Computed values

## SrMgSi (P4_2/mmc, no. 131)
PBEsol results
lowest zone-center optical phonon frequency (negative if imaginary): -45.10 cm-1